DFT results

* B1 chromium(III) nitride, Mg<sub>Cr</sub> defect, site fraction 1/16: optB86b-vdW (remark: not the ground state) density of states within about 0.4 eV of the Fermi energy 0.969 states/eV per atom, spin polarization ratio near the Fermi energy 49.21 %, max. atomic spin moment m<sub>s</sub> 1.975 Bohr magnetons
* Ga<sub>2</sub>STe<sub>2</sub> (Imm2, orthorhombic), S<sub>Te</sub><sup>0</sup> defect, 35-atom supercell, elemental reference states: PBEsol E<sub>form</sub> -0.56 eV
* Ca<sub>2</sub>InBi<sub>5</sub> (I4/mmm, tetragonal), In<sub>i</sub><sup>0</sup> defect, 32-atom host supercell: PBEsol density of states within about 0.4 eV of the Fermi energy 0.476 states/eV per atom
* (110) KLiZnO<sub>2</sub> surface (C2/m, monoclinic), film thickness 9.4 Å: OFR2 conduction band minimum below the vacuum level 1.76 eV
* ScLuH2O2Se2 (Pm): r2SCAN excess enthalpy over a mechanical mixture of P21/m LuHOSe and P21/m ScHOSe 6.108 meV/atom
* Ta<sub>5</sub>Mo<sub>2</sub>, slab cut parallel to the (0001) plane, t<sub>film</sub> ≈ 13 Å, surface ∥ parent {111}_cubic: r2SCAN density of states within about 0.2 eV of the Fermi energy 1.107 states/eV per atom
* (010) LaNi<sub>2</sub>Al<sub>5</sub> surface (Immm, orthorhombic), film thickness 14.0 Å: HSE12s+SOC density of states within about 0.2 eV of the Fermi energy 0.356 states/eV per atom
* Ta2WC3 (I4/mmm), (001) surface, 13.2 Å film: HSE06 calculated bandgap energy 0.00 eV
* Zn6SSe5 (Pmm2), Te substituting for Se (site 2 of 3), 1 in 10: HSE06 calculated widest band gap in the vicinity of the Fermi level 2.184 eV, calculated E<sub>gap</sub> (HOMO-LUMO) 2.184 eV
* Y2VIr3 (R-3m), Ta substituting for V, 1 in 4: r2SCAN a 5.583 Å, c-axis length 11.99 Å, average bond length at the dopant site (6 nearest neighbors) 2.614 Å, ΔV<sub>atom</sub>/V<sub>atom</sub> 1.483 %
* Nb<sub>2</sub>PtPd<sub>9</sub> (P4/mmm, tetragonal), Pt<sub>Pd</sub><sup>0</sup> defect (site 3 of 4), 24-atom supercell, elemental reference states: rMS-RPBEl (remark: doubtful: it includes the strain energy of another functional's geometry) E<sub>form</sub> -0.37 eV
* W<sub>2</sub>Mo<sub>3</sub>Se<sub>10</sub> (Cm, monoclinic), two-dimensional crystal, layer count 1: rVV10 CBM effective mass 0.52 m0
* Ti<sub>4</sub>GaAlN<sub>2</sub> (P-6m2, hexagonal): r2SCAN density of states within about 0.4 eV of the Fermi energy 0.420 states/eV per atom
* CsLiHgSe2 (Cmme), Ga substituting for Hg, 1 in 6: r2SCAN substitutional energy 0.67 eV
* CaPtP (Pmc2<sub>1</sub>, orthorhombic): PET-OMat-S (machine-learned potential) formation energy from the elements -1.12 eV per atom
* VW<sub>2</sub>Si<sub>6</sub> (I4/mmm, tetragonal), Nb<sub>V</sub> defect, site fraction 1/4: r2SCAN substitutional energy 0.08 eV
* V<sub>5</sub>Cu (Cmmm, orthorhombic): r2SCAN calculated bandgap energy 0.00 eV
* kesterite copper zinc tin selenide (I-4, tetragonal), Mo<sub>Sn</sub> defect, site fraction 1/4: HSE06 calculated widest band gap in the vicinity of the Fermi level 1.118 eV, calculated E<sub>gap</sub> (HOMO-LUMO) 1.118 eV, net μ<sub>spin</sub> per cell 2 Bohr magnetons, max. atomic spin moment m<sub>s</sub> 1.513 Bohr magnetons; vs expt.: undoped Cu2ZnSnSe4 (tetragonal, I-4): band gap = 1.0 eV
* HfZr5N6 (P-6m2), neutral N vacancy (site 1 of 3), 48-atom cell, from the pure elements: PBEsol E<sub>form</sub> 3.57 eV
* Nb3Mn2Ru (P4/mmm), Hf substituting for Nb (next to 8 Mn and 6 Nb), 1 in 12: MS0 density of states within about 0.4 eV of the Fermi energy 0.502 states/eV per atom
* SrNiGe2 (R-3m), (11-20) surface, 6.0 Å film: PBEsol (remark: doubtful) density of states within about 0.2 eV of the Fermi energy 0.598 states/eV per atom
* MnHfF<sub>6</sub> (Fm-3m, cubic), Y<sub>Hf</sub> defect, site fraction 1/4: r2SCAN+rVV10 substitutional energy 0.44 eV
* (010) Ca<sub>3</sub>Co<sub>4</sub>Ga<sub>2</sub> surface (C2/m, monoclinic), film thickness 4.1 Å: PBEsol magnetization M 0.50 μ_B/atom
* distrontium stannate (Sr<sub>2</sub>SnO<sub>4</sub>) (Cmce, orthorhombic), Ge<sub>Sn</sub> defect, site fraction 1/4: HSE06 a 5.649 Å, b-axis length 12.46 Å, c-axis length 5.697 Å, average bond length at the dopant site (6 nearest neighbors) 1.922 Å, ΔV<sub>atom</sub>/V<sub>atom</sub> -3.240 %